Calculated properties

cubic diamond (C), substitutional Ag, most stable geometry for each charge state
functional: DD-r²SCAN
remark: the spin is unsure
relaxation volume for q = +1, EF at the VBM: 13.4 Å3
relaxation volume (charge state +1, electron reservoir at the CBM): 14.2 Å3
rate of change of the formation energy with equibiaxial tensile strain in (001), charge +1, Fermi level at the top of the valence band: -699 meV/%
strain derivative of the defect formation energy for uniaxial stress along [110] (tensile strain positive), charge state +1, EF at the VBM, minimum over defect orientations: -394 meV/%
max. dE_f/dε over orientations (uniaxial stress ∥ [110], tensile ε > 0, q = +1, EF = E_VBM): -297 meV/%

Ta [Im-3m], Ru on Ta's site
functional: r2SCAN
relaxation volume in a 216-site supercell: -5.8 Å3
d_min(defect–Ta): 2.80 Å
Bader charge on the Ru point-defect atom: -1.45 e

m-HfO2, C interstitial, most stable geometry for each charge state
functional: DD-r²SCAN
remark: not checked against measurements
relaxation volume for q = +2, EF at the VBM: 4.3 Å3
relaxation volume (charge state +2, electron reservoir at the CBM): 6.8 Å3
rate of change of the formation energy with equibiaxial tensile strain in (001), charge +2, Fermi level at the top of the valence band: -129 meV/%
strain coefficient of the formation energy for uniaxial stress along [100], tension positive, charge state q = +2, EF = VBM: 11 meV/%

wurtzite GaN [P6_3mc, #186], substitutional Ge impurity at the N site, most stable geometry for each charge state
functional: HSE06
remark: not checked against measurements
relaxation volume in charge state 0: 18.3 Å3
biaxial strain coefficient of the formation energy, (001) plane, tensile strain positive, charge state q = 0: -294 meV/%
strain sensitivity of the defect formation energy under [100] uniaxial tensile stress, signed minimum over orientations (q = 0): -143 meV/%
highest slope of formation energy vs. tensile strain among defect orientations, uniaxial stress along [100], charge 0: -78 meV/%

α-Al2O3, O vacancy next to a substitutional Si impurity at the Al site, most stable geometry for each charge state
functional: DD-r²SCAN
remark: not checked against measurements
relaxation volume for q = +1, EF at the VBM: -3.0 Å3
relaxation volume (charge state +1, electron reservoir at the CBM): 5.0 Å3
rate of change of the formation energy with equibiaxial tensile strain in (001), charge +1, Fermi level at the top of the valence band: 174 meV/%
strain derivative of the defect formation energy for uniaxial stress along [100] (tensile strain positive), charge state +1, EF at the VBM, minimum over defect orientations: 39 meV/%
max. dE_f/dε over orientations (uniaxial stress ∥ [100], tensile ε > 0, q = +1, EF = E_VBM): 77 meV/%

w-AlN, Al self-interstitial, most stable geometry for each charge state
functional: DD-r²SCAN
remark: not checked against measurements
relaxation volume for q = +3, EF at the VBM: 9.1 Å3
relaxation volume (charge state +3, electron reservoir at the CBM): 30.2 Å3
rate of change of the formation energy with equibiaxial tensile strain in (001), charge +3, Fermi level at the top of the valence band: 77 meV/%
strain derivative of the defect formation energy for uniaxial stress along [100] (tensile strain positive), charge state +3, EF at the VBM, minimum over defect orientations: 20 meV/%
max. dE_f/dε over orientations (uniaxial stress ∥ [100], tensile ε > 0, q = +3, EF = E_VBM): 41 meV/%

zincblende GaAs, Si interstitial, at the lowest point of the migration energy curve
functional: r2SCAN
remark: this method missed its lab check
relaxation volume for q = +2, EF at the VBM: 19.9 Å3
relaxation volume (charge state +2, electron reservoir at the CBM): 55.4 Å3

4H-SiC [P6_3mc, #186], substitutional P impurity at the Si site next to a substitutional N impurity at the C site, most stable geometry for each charge state
functional: DD-r²SCAN
remark: the pair may not be bound; not checked against measurements
relaxation volume for q = +2, EF at the VBM: -4.8 Å3
relaxation volume (charge state +2, electron reservoir at the CBM): -3.9 Å3
rate of change of the formation energy with equibiaxial tensile strain in (001), charge +2, Fermi level at the top of the valence band: 56 meV/%
strain derivative of the defect formation energy for uniaxial stress along [100] (tensile strain positive), charge state +2, EF at the VBM, minimum over defect orientations: 21 meV/%
max. dE_f/dε over orientations (uniaxial stress ∥ [100], tensile ε > 0, q = +2, EF = E_VBM): 23 meV/%

diamond cubic Si [Fd-3m, #227], H interstitial next to a C interstitial, most stable geometry for each charge state
functional: r2SCAN
relaxation volume for q = +1, EF at the VBM: 11.2 Å3
relaxation volume (charge state +1, electron reservoir at the CBM): 8.4 Å3
min. slope of formation energy vs. (001) biaxial tensile strain across orientational variants of the defect, q = +1, EF = VBM: -163 meV/%
(dE_f/dε_∥)_max over orientations, (001) biaxial strain, tension positive, q = +1, EF = E_VBM: 67 meV/%
strain derivative of the defect formation energy for uniaxial stress along [110] (tensile strain positive), charge state +1, EF at the VBM, minimum over defect orientations: -84 meV/%
max. dE_f/dε over orientations (uniaxial stress ∥ [110], tensile ε > 0, q = +1, EF = E_VBM): 82 meV/%

Mo3Al intermetallic [Pm-3n, #223], F interstitial, another low-energy site, F with 1 Al and 3 Mo neighbors, 1.47 Å from the nearest ideal Al lattice position
functional: r2SCAN
remark: rough, from a coarse k-mesh
relaxation volume ΔV_rel: 11.0 Å3

CuAl2 intermetallic [I4/mcm, #140], B at a vacancy trap on the Cu sublattice, B with 2 Cu and 8 Al neighbors
functional: r2SCAN
remark: rough, from a coarse k-mesh
relaxation volume ΔV_rel: -7.8 Å3

B4 ZnO, O vacancy next to a substitutional Li impurity at the Zn site, most stable geometry for each charge state
functional: DD-r²SCAN
remark: not checked against measurements
relaxation volume for q = -1, EF at the VBM: -9.9 Å3
relaxation volume (charge state -1, electron reservoir at the CBM): -12.4 Å3
rate of change of the formation energy with equibiaxial tensile strain in (001), charge -1, Fermi level at the top of the valence band: 91 meV/%
strain derivative of the defect formation energy for uniaxial stress along [100] (tensile strain positive), charge state -1, EF at the VBM, minimum over defect orientations: 13 meV/%
max. dE_f/dε over orientations (uniaxial stress ∥ [100], tensile ε > 0, q = -1, EF = E_VBM): 49 meV/%

β-Ga2O3 [C2/m], Ta on Ga's site, in its lowest form at each charge
functional: r2SCAN
remark: not checked against measurements
relaxation volume for q = +2, EF at the VBM: 5.8 Å3
relaxation volume (charge state +2, electron reservoir at the CBM): 20.2 Å3
rate of change of the formation energy with equibiaxial tensile strain in (001), charge +2, Fermi level at the top of the valence band: -72 meV/%
strain coefficient of the formation energy for uniaxial stress along [100], tension positive, charge state q = +2, EF = VBM: 8 meV/%

rocksalt TiN [Fm-3m, #225], N vacancy next to a substitutional As impurity at the N site, at the lowest point of the migration energy curve
functional: PBEsol
remark: a rival form or path lies close; not checked against measurements
relaxation volume ΔV_rel: 14.2 Å3

monoclinic ZrO2 [P2_1/c, #14], substitutional Ba impurity at the Zr site, most stable geometry for each charge state
functional: r2SCAN
remark: not checked against measurements
relaxation volume for q = -2, EF at the VBM: 18.8 Å3
relaxation volume (charge state -2, electron reservoir at the CBM): 18.5 Å3
rate of change of the formation energy with equibiaxial tensile strain in (001), charge -2, Fermi level at the top of the valence band: -412 meV/%
strain coefficient of the formation energy for uniaxial stress along [100], tension positive, charge state q = -2, EF = VBM: -166 meV/%

MnP-type NiSi [Pnma, #62], substitutional Sc impurity at the Ni site
functional: RPBE
remark: not checked against measurements
relaxation volume ΔV_rel: 14.4 Å3
biaxial strain coefficient of the formation energy, (001) plane, tensile strain positive: -114 meV/%
strain coefficient of the formation energy for uniaxial stress along [100], tension positive: -35 meV/%

fcc Cu, lattice vacancy next to substitutional Pd, at the lowest point of the migration energy curve
functional: RPBE
remark: a rival form or path lies close; the same calculation in PBEsol missed its lab check
relaxation volume ΔV_rel: -0.2 Å3

RuAl intermetallic [Pm-3m, #221], migration of the C interstitial, at the top of the highest barrier on the 3D diffusion pathway, 2 Ru and 2 Al neighboring C
functional: r2SCAN
remark: rough, from a coarse k-mesh
relaxation volume ΔV_rel: 10.9 Å3

tantalum carbide (TaC) [Fm-3m, #225], O at a vacancy trap on the Ta sublattice, O adjacent to 5 Ta, with C of the host shifted off the regular lattice sites
functional: r2SCAN
remark: rough, from a coarse k-mesh
relaxation volume ΔV_rel: -2.6 Å3

indium gallium zinc oxide (InGaZnO4) [P2/m, #10], Ga self-interstitial, ordered cation arrangement, most stable geometry at each charge q
functional: HSE06
remark: the same atoms are lower as another defect; not checked against measurements
relaxation volume for q = +1, EF at the VBM: 25.9 Å3
relaxation volume (charge state +1, electron reservoir at the CBM): 29.6 Å3
rate of change of the formation energy with equibiaxial tensile strain in (001), charge +1, Fermi level at the top of the valence band: 101 meV/%
strain coefficient of the formation energy for uniaxial stress along [100], tension positive, charge state q = +1, EF = VBM: 26 meV/%

CuAl intermetallic [C2/m, #12], substitutional Mg impurity at the Al site, Al site, Wyckoff position 4i, nearest neighbor Cu at 2.43 Å, β = 125°
functional: r2SCAN
relaxation volume in a 240-site supercell: 3.9 Å3
d_min(defect–Cu): 2.50 Å
displacement of the Mg defect atom from its site center: 0.07 Å
Bader charge on the Mg point-defect atom: 1.58 e

quartz-type GeO2, substitutional Hf impurity at the Ge site, most stable geometry for each charge state
functional: HSEsol
remark: not checked against measurements
relaxation volume for q = +1, EF at the VBM: 12.7 Å3
relaxation volume (charge state +1, electron reservoir at the CBM): 19.8 Å3

rutile SnO2 [P4_2/mnm, #136], H interstitial next to the Sn vacancy, most stable geometry for each charge state
functional: HSE06
remark: not checked against measurements
relaxation volume for q = -3, EF at the VBM: 8.4 Å3
relaxation volume (charge state -3, electron reservoir at the CBM): -18.1 Å3
rate of change of the formation energy with equibiaxial tensile strain in (001), charge -3, Fermi level at the top of the valence band: -182 meV/%
strain coefficient of the formation energy for uniaxial stress along [100], tension positive, charge state q = -3, EF = VBM: -38 meV/%

c-In2O3, O vacancy next to the O vacancy, most stable geometry for each charge state
functional: r2SCAN
remark: the pair may not be bound; not checked against measurements
relaxation volume for q = +4, EF at the VBM: 10.9 Å3
relaxation volume (charge state +4, electron reservoir at the CBM): 32.5 Å3
min. slope of formation energy vs. (001) biaxial tensile strain across orientational variants of the defect, q = +4, EF = VBM: -121 meV/%
(dE_f/dε_∥)_max over orientations, (001) biaxial strain, tension positive, q = +4, EF = E_VBM: -110 meV/%
strain derivative of the defect formation energy for uniaxial stress along [110] (tensile strain positive), charge state +4, EF at the VBM, minimum over defect orientations: -78 meV/%
max. dE_f/dε over orientations (uniaxial stress ∥ [110], tensile ε > 0, q = +4, EF = E_VBM): -5 meV/%